Calculated properties

Formula, Symmetry, System, Theory, Remark, Result
anatase titanium(IV) oxide, #141, "Mg_Ti-N_O complex, charge 0, spin 1/2, about Cs symmetry, nucleus: Ti with 6 O at 1.90 to 1.97 Å, 4.5 Å from the atom with the most spin, mean of 2 alike", r2SCAN on HSE06 geometries, -, ⁴⁷Ti QCC 11.7 MHz; spin-up minus spin-down electron count in the atom's Voronoi cell 0.000 electrons
monoclinic gallium sesquioxide, -, "Al_Ga-Ti_Ga complex, charge 0, spin 1/2, on the Ga site with 6 O at a mean 2.00 Å and the Ga site with 6 O at a mean 2.00 Å, about C1 symmetry, nucleus: Ti with 6 O at 1.96 to 2.15 Å, part of the defect and with the most spin", hybrid DFT (HSE06), not checked against measurements, ⁴⁷Ti QCC 35.8 MHz; η_EFG 0.36
HfO₂ (hafnium(IV) oxide), #29, "Ti_Hf-Y_Hf complex, charge 0, spin 1/2, about C1 symmetry, nucleus: Ti with 7 O at 1.88 to 2.29 Å, part of the defect, 2.15 Å from the atom with the most spin", hybrid DFT (HSE06), "not checked against measurements; a lower, rearranged state exists; the electron may be partly the host's own; the sign means little, as η is near 1", ⁴⁷Ti QCC 32.5 MHz; η_EFG 0.98
HfSiO4, I41/amd, "Ti on Hf's site, charge +1, spin 1/2, about C1 symmetry, nucleus: Ti with 7 O at 1.93 to 2.23 Å, part of the defect, 2.82 Å from the atom with the most spin", r2SCAN on HSE06 geometries, not checked against measurements, ⁴⁷Ti QCC 32.1 MHz